{"compound": "Nb2Ru3Al", "space_group": "No. 123", "system": "(110) surface, thickness t = 8.7 Å", "method": "BEEF-vdW", "work function φ [eV]": 4.6}
{"compound": "Al8Si", "space_group": "No. 139", "system": "(101) surface, thickness t = 7.2 Å", "method": "DFT-r2SCAN", "work function φ [eV]": 4.3}
{"compound": "PtZn3", "system": "(100) film, about 8 Å thick, with Co for the outermost Pt", "method": "DFT-HSE06", "remark": "doubtful", "work function φ [eV]": 4.0}
{"compound": "Ca8Ga2Si", "space_group": "No. 12", "system": "(110) surface, thickness t = 9.9 Å", "method": "DFT-HSE06", "work function φ [eV]": 2.8}
{"compound": "Au2Ag2SnBi", "space_group": "No. 107", "system": "(100) surface, thickness t = 6.2 Å", "method": "DFT-r2SCAN", "remark": "doubtful", "work function φ [eV]": 4.2}
{"compound": "ZrNiGe half-Heusler", "system": "(110) surface, thickness t = 6.2 Å", "method": "DFT-r2SCAN", "work function φ [eV]": 4.0}
{"compound": "Pt8Ni", "space_group": "No. 139", "system": "(001) surface, thickness t = 5.8 Å", "method": "DFT-r2SCAN", "work function φ [eV]": 5.6}
{"compound": "UIr2Si2", "space_group": "No. 129", "system": "(100) surface, thickness t = 8.1 Å", "method": "TASK", "remark": "not the ground state; doubtful", "work function φ [eV]": 4.2}
{"compound": "Ti2TaIr", "system": "(110) surface slab, ~9 Å thick, outermost Ir replaced by Ni", "method": "DFT-r2SCAN", "work function φ [eV]": 4.3}
{"compound": "Zr3SnN", "space_group": "No. 63", "system": "(100) surface, thickness t = 3.4 Å", "method": "DFT (LDA)", "work function φ [eV]": 3.2}
{"compound": "SrCuSn2", "system": "(001) film, about 9 Å thick, with Al for the outermost Sn", "method": "optPBE-vdW", "work function φ [eV]": 3.8}
{"compound": "TiCuGeSi", "space_group": "No. 129", "system": "(100) surface, thickness t = 5.4 Å", "method": "r2SCAN+rVV10", "work function φ [eV]": 4.5}